Calculated properties

Q: What does PBEsol on rescaled r2SCAN geometries give for a free-standing (110) slab, 0.67 nm thick, of molybdenum in Im3̄m, no. 229 (slab of 3 atomic layers, ordered F adlayer (7.1 atoms/nm²) on the top surface)?
A: The density of states at the Fermi energy per conductor atom is 0.688 states/(eV atom).

Q: What does LAK on r2SCAN geometries give for heavily doped InGaZnO₄ (R3m) in which 3.1×10²¹ tantalum atoms per cm³ replace 25% of the gallium atoms (periodically doped crystal, Ga and Zn segregated by layer, neutral dopants, cell held at the pristine r2SCAN size and shape, no spin-orbit interaction) (remark: the same calculation in HSE06 missed its lab check; dopant states pin the Fermi level, so the carrier count is an estimate)?
A: The computed Eg(doped) − Eg(undoped), taken between host-like band edges is 0.219 eV.

Task: estimate the LAK on r2SCAN geometries result for an O atom (bonded to 2 In and 1 Ga; 2.35 Å from the defect) at an O vacancy (charge 0; the missing O was bonded to 1 In, 1 Ga and 2 Zn; nearest metals In at 1.6 Å, Zn at 1.8 Å, Ga at 2.3 Å, Zn at 2.8 Å and Ga at 3.4 Å) in amorphous InGaZnO₄ quenched at 270 K/ps (remark: such values missed their lab check; a learned potential made the glass).
Answer: ¹⁷O C_Q 6.17 MHz

Task: estimate the transition-state theory on optB88-vdW//r2SCAN+rVV10 result for the reaction triazole → C2H2N3* + H* (by N-H scission, opening one of the surface's Si-O bonds; triazole = 1,2,4-triazole) on methylated amorphous SiO2 (a model of SiOCH), with 2.8 Si-CH3 and 1.4 OH per nm² (1.45 nm² cell, gas at 10 Pa) (remark: r2SCAN+rVV10 missed its lab check on sticking probabilities; one patch of a glass that a learned potential made; the product can fall back, so it assumes a further step that takes 1 s; the slab may have a lower form; with estimated vibrations).
Answer: log10 of the net rate per site in s⁻¹ at 150 °C, for this reaction in the absence of competing ones -18.8, log10 of the net rate per site in s⁻¹ at 250 °C, for this reaction in the absence of competing ones -17.8, log10 of the net rate per site in s⁻¹ at 350 °C, for this reaction in the absence of competing ones -17.2 and log10 of the net rate per site in s⁻¹ at 450 °C, for this reaction in the absence of competing ones -16.8

Q: What does RPBE on r2SCAN+rVV10 geometries give for a T-phase (P4mm) PbTiO₃ (001) layer between two grounded Pt (001) contacts (16 cation planes thick, ending in TiO2 below and PbO above, fcc Pt strained to fit the film, abrupt single-domain model) (remark: not checked against measurements; a band edge is near the Fermi level in r2SCAN+rVV10, so carriers may spill into the film; such voltages were far off in lab checks, mostly with the wrong sign)?
A: The built-in potential at zero displacement field (top minus bottom electron barrier) is 0.57 V.

Task: estimate the RPBE on r2SCAN+rVV10 geometries result for one Pd atom on free-standing monolayer 1T-PtS2 with two S vacancies, one in each face and as close as they can be (remark: the same calculation in r2SCAN+rVV10 missed its lab check; the empty opening is metastable).
Answer: binding energy at the global-minimum site with respect to the free atom, positive if bound 3.15 eV, transition-state energy relative to the isolated atom, for passage through the sheet -0.91 eV, energy change from an adatom on the pristine sheet to the most stable site -1.45 eV and energy change from an adatom on the pristine sheet to the transition state for crossing the sheet 0.79 eV

Q: What does ωB97M-V without VV10//ωB97X-D3(BJ) give for gaseous RhH(OAc)2 (name: bis(acetato)hydridorhodium)?
A: The μ_tot is 0.56 D.

Task: estimate the r2SCAN ΔSCF on r2SCAN+rVV10 geometries result for a C atom (bonded to 3 H and C) of intact adsorbed EtCOOH on (2×2)-O/Ru(0001) (0.25 ML, hcp hollow) (adsorbed at a surface density of 0.99 × 10¹⁴ per cm²) (remark: not checked against measurements).
Answer: initial-state part of the C 1s shift (relative to C bonded to 3 H and C in gaseous EtCOOH, after adding the adsorbate-free surface's work function) 0.83 eV

Q: What does rev-vdW-DF2//r2SCAN+rVV10 give for the reaction O-[C3H7Cl2Si]* + Hf(NMe2)4 → O-Hf(NMe2)3* + [C3H7Cl2Si]NMe2* (Hf(NMe2)4 = tetrakis(dimethylamido)hafnium) at a full inhibitor layer of trichloro(propyl)silane (bound by Si(nPr)Cl3 + H* → SiC3H7Cl2* + HCl; 2.5 per nm²), less one molecule per cell, on a-HfO₂ with an OH site density of 6.7 sites/nm² (1.19 nm² periodic slab model) (remark: not checked against measurements; a higher saddle may lie on the way; an unconfirmed saddle; one patch of a glass that a learned potential made)?
A: The transition-state energy referenced to the reactants at infinite separation is -0.12 eV and the transition-state energy relative to the adsorbed state is 0.70 eV.

Q: What does r2SCAN+rVV10 give for the Hf(Al) defect in aluminum antimonide in F4̄3m, no. 216?
A: The closest hafnium–antimony distance, charge state 0 is 2.76 Å, the Hf dopant offset from the lattice site at q = 0 is 0.09 Å, the closest hafnium–aluminum distance, charge state -1 is 2.85 Å and the Hf dopant offset from the lattice site at q = -1 is 2.44 Å.

Q: What does DFT (LDA) give for wurtzite Zn₀.₆₇Mg₀.₃₃O:Ti with 2.08% cation-site substitution and 2.08% of cation sites vacant for charge compensation (zero external stress, random alloy modelled by one Zn₃₀Mg₁₆TiO₄₈ SQS) (remark: not checked against measurements)?
A: The square of the thickness-mode electromechanical coupling factor kt is 14.1 %.

Task: estimate the r2SCAN+rVV10 result for a stack of α-In2Se3-type In2S3 (fourfold side down), α-In2Se3-type In2S3 (fourfold side down) and α-In2Se3-type In2S3 (fourfold side up) (bottom to top) in AbBcA BcCaB CbAaC stacking (sites labeled bottom to top, uppercase for anions and lowercase for cations) (remark: not checked against measurements; rough, as the gap is nearly or fully closed).
Answer: VBM relative to the vacuum level above (at 0.39 of the way from Γ to K) -5.663 eV, fraction of the VBM state localized on layer 1 from the bottom 0.00 %, fraction of the VBM state localized on layer 2 from the bottom 52 %, fraction of the VBM state localized on layer 3 from the bottom 48 %, zone-center conduction-band minimum (CBM) measured from the upper-surface vacuum level -5.583 eV and fraction of the CBM state localized on layer 1 from the bottom 94 %

Task: estimate the rev-vdW-DF2//r2SCAN+rVV10 result for trimethylaluminum (TMA) on H-terminated Si(110) (one H per top-layer Si atom) (undissociated, 0.80 molecules/nm²) (remark: not checked against measurements; counts from the monomer, though the vapour can be largely dimers).
Answer: adsorption energy (negative if bound) -0.44 eV

Q: What does B2GP-PLYP-D3(BJ)//ωB97X-D3(BJ) give for gaseous RuCl2(CO) (name: carbonyldichlororuthenium) (remark: not checked against measurements)?
A: The vertical ionization energy is 9.43 eV, the vertical electron affinity (VEA) is 3.17 eV, the adiabatic electron affinity is 3.38 eV and the vertical photodetachment energy of the anion is 3.47 eV.

Task: estimate the DFT-r2SCAN result for the P(N) defect in beta-silicon nitride in P6₃/m, no. 176 (on N bonded to 3 Si at 1.73 Å on average, magnetization 1 μB per cell at charge +1 and 0 μB per cell at charge 0, not the lowest-energy form at charge 0) (remark: one charge is never the lowest (negative U); such energies were too low in their lab check).
Answer: photon energy of vertical emission on electron capture at charge +1, if radiative 2.76 eV, optical ionization energy (vertical) for electron detrapping from charge 0 4.24 eV, vertical optical emission energy, defect to valence band, charge 0 before capture 0.75 eV and vertical photoionization energy for hole emission from charge state +1 2.23 eV

Q: What does HSE06 on r2SCAN geometries give for a Zn atom (neighbours O at 1.86, 1.89 and 1.91 Å; nearest metal Zn at 2.89 Å; 1.98 Å from the defect) at an O vacancy (charge +1; the missing O was bonded to 2 Ga and 2 Zn; nearest metals Ga at 1.8 Å, Zn at 2.0 Å, Zn at 2.2 Å, Ga at 2.3 Å and Ga at 3.2 Å) in amorphous Ga-Zn mixed oxide with a molar Ga-to-Zn ratio of 5:1 (remark: not checked against measurements; a learned potential made the glass; the isotropic part lacks core polarization; this form is never the stable one in HSE06)?
A: The isotropic ⁶⁷Zn hyperfine coupling constant is 19.7 MHz, the ⁶⁷Zn hyperfine principal value (smallest in magnitude) is 13.5 MHz, the ⁶⁷Zn hyperfine principal value (intermediate in magnitude) is 16.1 MHz and the largest-magnitude ⁶⁷Zn A-tensor principal component is 29.4 MHz.

Task: estimate the DFT-PBEsol result for anatase TiO₂:Mg (1 Mg replacing Ti, 1 O vacancy, 12-formula-unit cell) (most stable configuration found, cell and ions fully relaxed, P1 symmetry, ideal anatase axes (a ≤ b), single-domain response at fixed strain, T = 0 K) (remark: the same calculation in r2SCAN+rVV10 missed its lab check).
Answer: dielectric constant along a between fields of ±1 MV/cm 45.2, field-induced polarization along a at 1 MV/cm (stiffer sense) 3.83 μC/cm2, stored energy density ∫E dP from 0 to 1 MV/cm along a, in the stiffer sense 1.89 J/cm³, polarization change ΔP along a under 1 MV/cm applied in the dielectrically softer sense 4.01 μC/cm2 and energy storage density at 1 MV/cm along the a axis, in the softer sense 2.01 J/cm³

Q: What does DFT-r2SCAN give for an In atom (bonded to 6 O; 2.85 Å from the defect) at interstitial H (charge +1; as a hydroxyl; nearest metals In at 2.7 Å, Ga at 2.7 Å, In at 2.7 Å, Ga at 2.8 Å and In at 2.9 Å) in amorphous In-Ga mixed oxide with a molar In-to-Ga ratio of 1:1 (remark: not checked against measurements; a learned potential made the glass; includes a lasting rearrangement of the glass; without the cell's charged background, about 0.2 eV higher per unit of positive charge; with the core hole its sign may differ)?
A: The initial-state In 1s core-level shift (CLS) from the mean In binding energy in the defect-free film is 0.16 eV and the initial-state In 1s core-level binding energy shift relative to the same atom in the defect-free structure is 0.30 eV.

Task: estimate the B3LYP-D4/C-PCM with no outer waters result for aqueous [MoO2(C2H4NO2)(OH)(H2O)] (distorted octahedral, singlet, ligand bound by 1 O on N and 1 carbonyl O, protonated at amide N; ligand, in any protonation state: acetohydroxamate).
Answer: bond length from Mo to the ligand's O on N 2.035 Å, bond length from Mo to the ligand's carbonyl O 2.209 Å, Mo–O bond length for the oxo ligand 1.708 Å, Mo–O(hydroxide) bond distance 1.907 Å and Mo–OH₂ distance 2.454 Å

Task: estimate the harmonic transition-state theory on optB88-vdW//rev-vdW-DF2 result for *CH₃CHCH → *CH₃CCH + *H on NbSi₂(101̄2) (Si-terminated) (remark: the same calculation in rev-vdW-DF2 missed its lab check on barriers).
Answer: 200 °C forward rate constant, log10(k/s⁻¹) 5.3, 300 °C forward rate constant, log10(k/s⁻¹) 6.5, 400 °C forward rate constant, log10(k/s⁻¹) 7.4 and log10 of the reverse rate constant in s⁻¹ at 300 °C, per site at unit coverages 5.3

Task: estimate the ωB97M-V//ωB97X-D3(BJ) result for the electron-impact fragmentation of Bi(NH₂)₃ gas into the positive ion Bi(NH₂)₂⁺ and the negative ion NH₂⁻ (remark: not checked against measurements).
Answer: thermochemical threshold at 0 K 8.41 eV

Q: What does HSE06 ΔSCF give for an Al atom (bonded to 4 O at 1.73 to 1.96 Å; 2.2 Å from the defect's centre; 1.7 Å into the amorphous Al2O3 from the interface) at an O vacancy (charge +2; 3.3 Å into the amorphous Al2O3 from the interface) in a stack of Al₂O₃ on In₀.₅Ga₀.₅As(001) with cation termination (remark: atoms' shifts narrowly missed their lab check; one small model of the interface; the alloy is an ordered stand-in; the frozen core made Al's shifts 12% off in test molecules)?
A: The Al 2p CLS vs. mean BE inside defect-free a-Al₂O₃ is 1.30 eV.

Task: estimate the RPBE//rev-vdW-DF2 result for the reaction Ti(N(CH3)2)4* → Ti(N(CH3)2)3* + N(CH3)2* on Al-terminated γ-TiAl(110).
Answer: apparent activation barrier, referenced to the gas-phase reactant 0.72 eV

Q: What does PBEsol ΔSCF on HSE06 geometries give for an O atom (bonded to 2 Si at 1.63 to 1.67 Å with an angle of 135°; 3.5 Å from the defect's centre; 0.9 Å into the amorphous SiO2 from the Si/SiO2 interface at the channel's lower face) at a Si dangling bond (backed by three Si) (charge 0; spin moment 1 μB; 0.7 Å into the Si from the Si/SiO2 interface at the channel's lower face) in a stack of Si(001) channel with La-doped HfO₂/SiO₂ as gate dielectric (remark: atoms' shifts narrowly missed their lab check; one small model of the interface; the mean of any spin-split line)?
A: The ΔBE (O 1s, same atom, with defect minus without) is -0.03 eV.

Task: estimate the r2SCAN on r2SCAN+rVV10 geometries result for a free-standing (001) film of 6 cation layers cut from polar orthorhombic (Pca21) ZrO2 (polar axis c, at +3% biaxial strain, bare, faces named by its polarization as cut) (remark: not checked against measurements).
Answer: E_bulk(parent crystal, same strain) − E_bulk(monoclinic P21/c, unstrained) 112.7 meV per cation

Task: estimate the PBE0-D3(BJ)//ωB97X-D3(BJ) result for gaseous InCl3 (name: indium trichloride) (remark: not checked against measurements).
Answer: vertical ionization energy 11.40 eV, adiabatic ionisation potential (AIP) 10.82 eV, vertical electron affinity (VEA) 1.20 eV, adiabatic electron affinity 2.45 eV and vertical photodetachment energy of the anion 3.45 eV

Task: estimate the r2SCAN+rVV10//rev-vdW-DF2 result for the reaction CH3C* → CH2C* + H* on Mo/N-terminated β-Mo2N(001) (remark: the same calculation in rev-vdW-DF2 missed its lab check).
Answer: activation energy from the adsorbed reactant 0.38 eV

Task: estimate the r2SCAN+rVV10//rev-vdW-DF2 result for Si-terminated HfSi(210) (lattice constants b < c < a) with adsorbed SiF₃N(CH₃)₂ (remark: the same calculation in rev-vdW-DF2 missed its lab check on binding energies).
Answer: G_ads (harmonic), 10 Pa, 200 °C 0.35 eV, G_ads (harmonic), 10 Pa, 300 °C 0.63 eV and G_ads (harmonic), 10 Pa, 400 °C 0.91 eV

Q: What does r2SCAN molecular dynamics give for a recoil event initiated on the germanium sublattice of germanium in Fd3̄m, no. 227 (struck atom bonded to 4 Ge, 20.6 eV transferred, single event, 144 atoms per cell, 0 K, initial momentum along [-1 0.19 0], 47° off the direction to a bonded atom, Ge lying 4.5 Å downrange at a lateral offset of 1.5 Å)?
A: The recoil atom kinetic energy after 5.9 fs is 19.54 eV, the recoil atom kinetic energy after 9.04 fs is 18.30 eV, the recoil atom kinetic energy after 12.3 fs is 16.80 eV, the recoil atom kinetic energy after 17.47 fs is 14.73 eV, the recoil atom kinetic energy after 26.73 fs is 13.12 eV and the recoil atom kinetic energy after 40.26 fs is 11.89 eV.

Task: estimate the r2SCAN+rVV10 result for the reaction Si-N + NH3 → Si-NH2 + H-N of one molecule with one Si-N bond in amorphous SiBCN with 8% H (modelled as Si28B24N54C8H10) (at one 1.84 Å bond picked for a low transition state and for a low product, with the attacked Si bonded to 4 N, and the leaving N to 3 Si at angles of 108° and 129° to the bond, in the product) (remark: the glass is a bond-switching model).
Answer: Bader effective charge of the Si being attacked 3.10 e, partial charge (Bader) on the leaving N -2.03 e, Bader charge of the nitrogen from the molecule -1.64 e and Bader charge q(H) of the transferred atom 0.47 e

Q: What does ωB97M-V/SMD//B3LYP-D4 with no outer waters and a literature proton hydration energy give for the ionization equilibrium [AsO₂(HO₂)(OH)]⁻ ⇌ H⁺ + [AsO₃(HO₂)]²⁻ in water (ligand, in any protonation state: peroxide) (remark: this method missed its lab check; the method's mean absolute error on like measurements is 4.1 log units)?
A: The pK_a at 25 °C is 11.4 and the standard reaction free energy ΔG° at 25 °C is 64.8 kJ mol⁻¹.

Task: estimate the DFT-HSE06 result for the La(Ti) defect in rutile (titanium dioxide) (remark: not checked against measurements).
Answer: maximum stable charge state 1 e and minimum stable charge q_min -1 e